Computed values

GaAlN2 [No. 31], -2.4% strain applied along the [100] axis
functional: HSE06@PBE
theoretical band gap: 3.97 eV